Computed values

With r2SCAN, we obtain for orthorhombic Nd2 Ni2 Rh1 (No. 64) (remark: 4f moments left out) a net magnetic moment of 0.00 μB/atom.

Calculations on rhombohedral C4 Ti3 W1 (No. 166) with r2SCAN yield a net magnetic moment of 0.00 μB/atom.

Calculations on Ag5Cl7 (P-1) with r2SCAN+rVV10 yield a net magnetic moment of 0.00 μB/atom.

Calculations on monoclinic As1 Pt1 (No. 14) with r2SCAN yield a net magnetic moment of 0.00 μB/atom.

With r2SCAN+rVV10, we obtain for high-temperature cubic potassium perchlorate a net magnetic moment of 0.00 μB/atom.

Calculations on Hf2SnP (P63/mmc) with r2SCAN+rVV10 yield a net magnetic moment of 0.00 μB/atom.

Calculations on orthorhombic Hf3 N4 Sc1 (No. 65) with r2SCAN yield a net magnetic moment of 0.00 μB/atom.

With r2SCAN, we obtain for tetragonal Mg1 Pd12 Zr3 (No. 123) a net magnetic moment of 0.00 μB/atom.